Simulation summary

BEEF-vdW on rev-vdW-DF2 geometries gives an ordered monolayer of the thiol C18H38S (R-SH → RS* + ½ H2, R = octadecyl) on clean Cu(111) single-crystal surface (4.55 molecules per square nanometre, with 1 in the computational cell) (remark: not checked against measurements) a bare-substrate work function of 4.98 eV.